DFT results

Q: What does r²SCAN give for OsSbP (Pmn21)?
A: The E<sub>form</sub> is -0.27 eV/atom.

Task: estimate the r2SCAN+rVV10 result for CdBe4Te5 (I-4).
Answer: E<sub>form</sub> -0.45 eV/atom

Task: estimate the r²SCAN result for monoclinic Ba<sub>2</sub>Be<sub>2</sub>ZrO<sub>6</sub> (C2/m, No. 12).
Answer: E<sub>form</sub> -3.21 eV/atom

Task: estimate the r2SCAN+U result for monoclinic Bi<sub>4</sub>CrWO<sub>12</sub> (C2, No. 5).
Answer: E<sub>form</sub> -1.67 eV/atom